Simulation summary

Pt₄O₄SeS₃ (P3m1), nanosheet, 2L by rVV10 -> mean distance to the nearest neighbour 2.254 Å, height between the outermost atoms 6.979 Å, mean spacing of the layers 4.529 Å
B1 magnesium monosulfide (001), 10.4 Å thick layer by r²SCAN -> ionization potential 5.8 eV
PdPtS₂ (100) (P2/m), 15.3 Å thick layer by GGA-PBEsol (remark: doubtful: the gap is so narrow that the bands may be crossed or inverted) -> computed smallest direct gap 0.090 eV
Ti₂N₂O (110) (Cmc2₁), 10.3 Å thick layer by GGA-PBE -> ionization potential 4.7 eV
NiSi, (001) film, about 11 Å thick by GGA-PBEsol -> density of states within about 0.2 eV of the Fermi level 0.412 states/eV per atom
gold (Au), (001) face, 12.5 Å thick layer by GGA-PBEsol -> density of states within about 0.2 eV of the Fermi level 0.327 states/eV per atom
NiAgCu₂ (100) (I4̄m2), 7.4 Å thick layer by LDA (remark: doubtful: it includes the strain energy of another functional's geometry) -> surface energy 1.9 J/m²
rutile titanium(IV) oxide (P4₂/mnm), neutral Li interstitial, supercell of 24 atoms, under titanium-rich conditions by GGA-PBEsol -> formation energy -1.2 eV